Y$_{6}$SbP$_{2}$Te$_{3}$ (space group C2/m, monoclinic) by r²SCAN+rVV10 => elastic modulus c$_{11}$ 157 GPa, elastic modulus c$_{12}$ 24.4 GPa, elastic modulus c$_{13}$ 33.2 GPa, elastic modulus c$_{22}$ 134 GPa, elastic modulus c$_{23}$ 61.8 GPa, elastic modulus c$_{33}$ 124 GPa
YRhSi (space group P21/c) by r2SCAN meta-GGA => unscreened plasma frequency 2.19 eV, √⟨v_F²⟩ 2.97 ×10⁵ m/s, figure of merit ρ$_{0λ}$ 32.9 ×10⁻¹⁶ Ω m², minimum unscreened plasma frequency 1.96 eV, max. plasma freq. 2.45 eV, product of resistivity and electron mean free path along the most favourable axis 26.1 ×10⁻¹⁶ Ω m²
LaPt$_{2}$AuSi (space group P4/nmm, tetragonal) by r2SCAN meta-GGA => shortest Pt–Si distance 2.33 Å, shortest Pt–Au distance 2.84 Å, shortest La–Pt distance 3.08 Å
Ni2N (space group P4/mmm) by r2SCAN meta-GGA => absorptive part of the interband relative permittivity at 0.5 eV 29, absorptive part of the interband relative permittivity at 0.75 eV 27, absorptive part of the interband relative permittivity at 1 eV 18, absorptive part of the interband relative permittivity at 1.25 eV 21, absorptive part of the interband relative permittivity at 1.5 eV 19, absorptive part of the interband relative permittivity at 2 eV 15